DFT results

## Mg<sub>2</sub>BaP<sub>2</sub>O<sub>8</sub> (R-3, #148)
HSE results
E<sub>f</sub>: -2.84 eV atom⁻¹

## Hg<sub>3</sub>CdZnS<sub>2</sub>Te<sub>3</sub> (Pm, #6)
r²SCAN results
E<sub>f</sub>: -0.36 eV atom⁻¹